DFT results

r2SCAN+U predicts that Ba3CrHf2O9 (C2/m) has a formation energy from the elements of -3.34 eV/atom.

r2SCAN predicts that Rh2Zn5Ga (Pbam) has a formation energy from the elements of -0.36 eV/atom.

r2SCAN gives Zr5TaN6 (C2/m) a formation energy from the elements of -1.78 eV/atom.

r2SCAN gives Sr3Au8Ga3 (C2/m) a formation energy from the elements of -0.62 eV/atom.

r2SCAN+U predicts that Rb4NiF6 (R-3c) has a formation energy from the elements of -2.78 eV/atom.

r2SCAN+rVV10 gives C3H16N6O2S3 (C2/c) a formation energy from the elements of -0.42 eV/atom.

r2SCAN predicts that hexagonal Mn3Ge (P63/mmc) has a formation energy from the elements of -0.12 eV/atom.

r2SCAN+rVV10 gives LiCeTe2 (R-3m) a formation energy from the elements of -1.51 eV/atom.

r2SCAN gives NbMnB2 (Pnma) a formation energy from the elements of -0.57 eV/atom.

r2SCAN predicts that Ba2Pd4Zn3Ga (P-4m2) has a formation energy from the elements of -0.58 eV/atom.

r2SCAN gives MnFe3 (Fm-3m) a formation energy from the elements of 0.12 eV/atom.

r2SCAN+rVV10 gives Rb3CeSc2Se6 (C2/m) a formation energy from the elements of -1.90 eV/atom.

r2SCAN gives BaZnIn2Al (I-4m2) a formation energy from the elements of -0.38 eV/atom.

r2SCAN gives Y2AgGa2 (P4/mbm) a formation energy from the elements of -0.60 eV/atom.

r2SCAN predicts that Y2TiNi3Ge4 (P-4m2) has a formation energy from the elements of -0.72 eV/atom.

r2SCAN predicts that Mo2CuGa5 (P-4m2) has a formation energy from the elements of -0.19 eV/atom.

r2SCAN gives FrPdIO6 (P312) a formation energy from the elements of -0.70 eV/atom.

r2SCAN+rVV10 gives C14H14AgN5O3 (P2/c) a formation energy from the elements of -0.03 eV/atom.

r2SCAN predicts that Ce2Co7B3 (P6/mmm) has a formation energy from the elements of -0.30 eV/atom.

r2SCAN predicts that Sc2ZrNiCu2Ga3 (Amm2) has a formation energy from the elements of -0.57 eV/atom.

r2SCAN+rVV10 predicts that RbBiZnSe3 (P21/m) has a formation energy from the elements of -0.86 eV/atom.

r2SCAN+rVV10 predicts that C7H12N2O3 (P-1) has a formation energy from the elements of -0.38 eV/atom.

r2SCAN gives MgSn (C2/m) a formation energy from the elements of -0.07 eV/atom.

r2SCAN+rVV10 gives Pb6Bi2Se2S7 (R-3m) a formation energy from the elements of -0.60 eV/atom.

r2SCAN+U+rVV10 gives Cs2LiMnCl6 (C2/m) a formation energy from the elements of -1.92 eV/atom.

r2SCAN predicts that Ru3Si (P4/mmm) has a formation energy from the elements of -0.25 eV/atom.

r2SCAN+rVV10 gives CsRb2TeF (P4/mmm) a formation energy from the elements of -1.94 eV/atom.

r2SCAN gives Y7SiSe5 (Cmcm) a formation energy from the elements of -1.70 eV/atom.

r2SCAN+rVV10 gives Tl2LaTbSe4 (P2/m) a formation energy from the elements of -1.62 eV/atom.

r2SCAN predicts that Ca2TaN3 (Cmce) has a formation energy from the elements of -1.37 eV/atom.

r2SCAN gives Ra2CaPtO6 (Fm-3m) a formation energy from the elements of -2.13 eV/atom.

r2SCAN gives Ra2PmPtO6 (Fm-3m) a formation energy from the elements of -2.38 eV/atom.